Q: What does r²SCAN give for Cs3KCd2Pb2 [Pm]?
A: The mean atoms-in-molecules (AIM) charge on Cs is 0.65 e, the mean atoms-in-molecules (AIM) charge on K is 0.73 e, the mean atoms-in-molecules (AIM) charge on Cd is -0.26 e and the mean atoms-in-molecules (AIM) charge on Pb is -1.09 e.